compound	case	theory	remark	result
CH$_2$C(O)O* + O* → CHC(O)O* + OH* on Mo(110)	-	optB88-vdW//rev-vdW-DF2	not checked against measurements	ΔE$_r$ (each adsorbed species calculated separately) 1.20 eV
a-SiO$_2$ with an OH site density of 4.1 sites/nm²	reaction O-H* + Ru(EtCp)2 → O-Ru(EtCp)* + EtCpH (Ru(EtCp)2 = bis(ethylcyclopentadienyl)ruthenium) at a full inhibitor layer of butanoic acid (bound by nPrCOOH + OH* → C4H7O2* + H2O; 3.4 per nm²), less one molecule per cell,, 1.45 nm² of surface per supercell	HSE06-D3(BJ)//r2SCAN+rVV10	not checked against measurements; one patch of a glass that a learned potential made; the separated products may be too high; the slab has a lower form	energy of the separated products relative to the separated reactants 1.68 eV
reaction Ru(cyclo[C(CH2CH2)CHCHCHCH])(EtCp)* → Ru(EtCp)* + cyclo[C(CH2CH2)CHCHCHCH]* on Ru(10-11)	-	r2SCAN+rVV10//rev-vdW-DF2	this method puts whole depositions too far uphill	ΔE$_r$ (each adsorbed species calculated separately) -0.84 eV